Formula, Symmetry, System, Theory, Remark, Result
reaction Ni(iPr-dad)2* → Ni(iPr-dad)* + iPr-dad* on Al/Ni-terminated NiAl(110) precovered with 1.8 CH3CH(CH2)CH3 per nm², -, "1.64 nm² cell, iPr-dad: 1,4-diisopropyl-1,4-diazabutadiene", optB88-vdW//rev-vdW-DF2, the same calculation in rev-vdW-DF2 missed its lab check on clean surfaces' barriers; DFT didn't follow the whole path; the clean surface's value is doubtful, "ΔΔE_TS (covered − clean, each vs. gas phase) 0.00 eV"
the reaction 1/2 [ScBr3]2(g) + 5/2 SiH3CH3(g) → ScSi(s) + 3/2 SiBr2(g) + 5/2 H2(g) + 5/2 CH4(g), -, -, optB88-vdW//rev-vdW-DF2, "this method missed its lab check, putting depositions too far uphill", ΔEel for the reaction 2.74 eV; Gibbs free energy of reaction at 200 °C and 1 bar partial pressure of each gas 0.80 eV; Gibbs free energy of reaction at 300 °C and 1 bar partial pressure of each gas 0.41 eV; Gibbs free energy of reaction at 400 °C and 1 bar partial pressure of each gas 0.02 eV
Fe1 Si2, No. 123, "randomly distributed Si_Fe substitutional defects, defect concentration 19% on the Fe sublattice, 6.2 per 100 sites overall, FM starting configuration", r²SCAN on PBEsol geometries, "some moments ended antiparallel, which may not be the lowest order; a cell changed shape, which a film might not allow; this functional tends to overestimate metals' moments", mean absolute value of the on-site magnetic moments mi 0.14 μ_B; largest local magnetic moment magnitude 1.03 μ_B
"O-doped Si (Fd-3m, 7.7×10²⁰ cm⁻³, 1.56 at.% substitutional O)", -, "neutral dopants in a periodic supercell, undoped r2SCAN lattice parameters, C2v site symmetry, without SOC", HSE06 on r²SCAN geometries, not checked against measurements, theoretical forbidden energy gap of the dopant-free host 1.142 eV
bare Ru(0001), -, "band of the skeletal bend at CH bonded to two C and Ru (mixed with the bend of CH bonded to two C and Ru; skeletal bend at Ru bonded to two C and 9 Ru; the higher in wavenumber of 2 such; one mode per cell) at the reacting site after the step C5H5* → C5H4* + H* (earlier: Cp is adsorbed alone), 1.0 nm² cell", rev-vdW-DF2, such values missed their lab check in r2SCAN+rVV10; the product may have lower forms, harmonic normal-mode frequency 761 cm-1
bare (110) face of Mo, -, "one impact of a neutral 75 eV Ar atom, incidence: normal, aim offset: 0.1 Å from the highest Mo, impact parameters: 0.10 Å (Mo, top) and 1.47 Å (Mo, 2.1 Å below top), slab: 0 K, depth origin: highest host atom (negative = above)", r²SCAN molecular dynamics, "one trajectory, not a mean", instantaneous penetration depth of the projectile at 22.6 fs -1.25 Å; instantaneous penetration depth of the projectile at 30.3 fs -1.86 Å; instantaneous penetration depth of the projectile at 37.5 fs -2.48 Å; instantaneous penetration depth of the projectile at 44.8 fs -3.10 Å; instantaneous penetration depth of the projectile at 52.1 fs -3.72 Å
"H-Ge(100) surface (2×1, 1 H on each dimer atom)", -, "etch step (*Ge)2(*GeH)GeH + Br(g) → (*Ge)2(*GeH)Ge• + HBr(g) (Br• taking H), 1.28 nm² surface cell", HSE06-D3(BJ)//r²SCAN+rVV10 with a ωB97M-V cluster correction, r2SCAN+rVV10 missed its lab check on barriers; no saddle was found; semilocal DFT tends to lower or remove radicals' barriers; the barrier from the intact adsorbed state is unknown; the path is probably at a poor site, "overall energy barrier (largest increase from any state to a subsequent one, including desorption) 0.22 eV"
nitrogen vacancy near the Al2O3/Al0.25Ga0.75N(0001) interface, -, "1.5 Å from the Al2O3/Ga-face Al0.25Ga0.75N(0001) interface (interface 1), on the Al0.25Ga0.75N side", r²SCAN, one site in one model; a metastable level in HSE06; the defect moves or rebonds away from this site; includes a wider rearrangement of the stack; a lower state of another sort isn't counted; an unsure charge correction; the same calculation in HSE06 missed its lab check, Fermi level position above the Al0.25Ga0.75N VBM where the stable charge state changes between +3 and +2 1.60 eV
MoC, P-6m2, "Bi migration by the vacancy mechanism, on C's site, paired with a vacancy of C, rich limits set by the pure elements or spontaneous vacancies, ignoring other compounds", RPBE on r²SCAN geometries, the same calculation in r2SCAN missed its lab check; diffusion in real samples may be far faster, diffusion activation energy at the equilibrium vacancy concentration under Mo-rich conditions 4.58 eV; diffusion activation energy at the equilibrium vacancy concentration under C-rich conditions 4.95 eV
GB diffusion of Mg in the Σ5 (310)[001] symmetric tilt GB of fcc Cu, -, -, RPBE, the same calculation in r2SCAN missed its lab check, energy change on segregation from the lowest-energy site in bulk Cu (negative if energetically favourable) -0.79 eV
periclase (MgO), -, "scandium-on-magnesium substitution neighboring a titanium-on-magnesium substitution, charge +1, spin 1, about C2v symmetry, nucleus: O with 5 Mg at 2.10 to 2.13 Å and 1 Ti at 2.13 Å, 2.13 Å from the atom with the most spin, mean of 2 alike", HSE06, -, ¹⁷O A_iso 0.43 MHz; uniaxial hyperfine constant b of the oxygen-17 nucleus (A∥ = a + 2b) -1.88 MHz; ¹⁷O quadrupolar coupling constant CQ 0.64 MHz; asymmetry parameter η 0.61; atomic spin population (Voronoi partitioning) 0.032 electrons; atomic p spin population ρp (PAW sphere) 0.006 electrons
amorphous In-Ga-O with In:Ga = 1:2, -, "O atom (bonded to 2 In and 1 Ga; 2.95 Å from the defect) at interstitial H (charge +1; as a hydroxyl; nearest metals Ga at 2.3 Å, Ga at 2.4 Å, In at 2.8 Å, Ga at 3.0 Å and Ga at 3.0 Å)", HSE06 on r²SCAN geometries, such values missed their lab check; a learned potential made the glass, ¹⁷O quadrupolar coupling constant C_Q -4.57 MHz
aqueous-phase scission of the silicon–oxygen bond in SiF3-OSiH3 (a molecular model for SiO2) by the OH⁻ ion, -, "no added explicit waters, c(etchant) = 1 mol dm⁻³, via an associative pathway", B3LYP-D4/C-PCM, this method missed its lab check; with so few waters the barrier may be far off, G(top) − G(bottom) at 25 °C for the two points that set the ωB97M-V barrier 93.8 kJ mol⁻¹
"AlAs:Cd (F-43m, N_Cd = 3.4×10²⁰ cm⁻³, 1.56% of Al sites)", -, "regularly spaced neutral dopants, constrained to the pristine r2SCAN cell, no SO coupling", LAK on r²SCAN geometries, not checked against measurements; its carriers are neither clearly free nor bound, "band velocity relative to the undoped band's, corrected for the dopant array's band folding, valence band, at the level one hole per dopant would reach 0.79; unfolded valence-band spectral weight retained at the filling level for one hole per dopant atom 58 %; fraction of valence-band states on Cd at the Fermi energy set by one hole per dopant 7.0 %; valence-band character on the replaced host atom in the undoped crystal at the one-hole-per-dopant Fermi level 0.3 %"
bare TiN(100), -, "one impact of a neutral 25 eV Ar atom, incident along the normal, aimed at a point 0.1 Å from the middle of the widest gap between the top atoms, on a line that passes 1.40 Å from N at the top and 1.58 Å from N at the top, slab at 0 K, at the moment of the greatest force on the projectile", r²SCAN+rVV10 on r²SCAN geometries, "not checked against measurements; one trajectory, not a mean", "E_pot − E_pot(slab at rest, projectile at ∞) 14.36 eV"
adsorbed Ir monomer at a type-B step (triangular microfacet) on Zr(0001), -, -, transition-state theory on RPBE with PBEsol's prefactor, the same calculation in r2SCAN+rVV10 missed its lab check on barriers; the program warned about an electronic state; the slab's magnetism may be an artefact, terrace hopping rate per path at 25 °C 3.6e+06 s⁻¹; terrace hopping rate per path at 100 °C 5.5e+07 s⁻¹; terrace hopping rate per path at 250 °C 1.2e+09 s⁻¹; terrace hopping rate per path at 400 °C 6.9e+09 s⁻¹